{"compound": "Co4Pt3Ni3", "space_group": "P3m1", "method": "HSE06", "remark": "doubtful: the cell isn't fully relaxed", "V/N [Å^3/atom]": 13.2}
{"compound": "Ba2FeIr4Ge3", "space_group": "P-4m2", "method": "PBEsol", "V/N [Å^3/atom]": 19.1}
{"compound": "monoclinic C12H24MnN6O2S4", "space_group": "No. 14", "method": "MVS", "largest atomic spin magnetic moment [Bohr magnetons]": 4.542}
{"compound": "tetragonal PPbPt5", "space_group": "No. 123", "system": "+1.2% isotropic strain within the (110) plane", "method": "HSE06", "V/N [Å^3/atom]": 16.5}
{"compound": "hexagonal Mn2NSb", "space_group": "No. 187", "method": "r2SCAN+rVV10", "remark": "not the ground state", "N(E) within ~0.2 eV of EF [states/eV per atom]": 0.685, "average vF [10⁵ m/s]": 3.548, "degree of spin polarisation around EF [%]": 0.62, "largest atomic spin magnetic moment [Bohr magnetons]": 3.709}
{"compound": "tetragonal Cl10KLiSn4", "space_group": "No. 97", "system": "at 4.5 gigapascals", "method": "r²SCAN", "V/N [Å^3/atom]": 22.8}
{"compound": "monoclinic Hf2O8TiZr", "space_group": "No. 12", "method": "r²SCAN", "lattice parameter a [Å]": 9.512, "b-axis lattice constant [Å]": 6.330, "unit cell dimension c [Å]": 4.787, "density ρ [g/cm³]": 7.191, "mean distance to the closest neighbouring atom [Å]": 2.015, "∠(a, c) of the conventional cell [degrees]": 90.03}
{"compound": "tetragonal B7NP6", "space_group": "No. 119", "system": "+1.5% isotropic strain within the (001) plane", "method": "PBEsol", "CBM effective mass [m_0]": 0.32}
{"compound": "rhombohedral Al5AsGa3Sb7", "space_group": "No. 160", "method": "GW (G0W0 from r2SCAN)", "computed smallest valence-to-conduction band gap at the same k-point [eV]": 0.967}
{"compound": "tetragonal AsIn5P2Sb2", "space_group": "No. 119", "method": "r²SCAN", "compression modulus [GPa]": 54}
{"compound": "rhombohedral Al3CoW2", "space_group": "No. 166", "method": "SevenNet-l3i5 (machine-learned potential)", "compression modulus [GPa]": 247}
{"compound": "orthorhombic SSe2Te3Zn6", "space_group": "No. 25", "method": "PET-OMAD-S (machine-learned potential)", "E_form [eV atom⁻¹]": -0.53}